Within rVV10, a neutral niobium-on-iodine antisite in NbVI6 (P-31m) (24-atom cell, from the pure elements) is found to have a defect formation energy of 3.65 eV.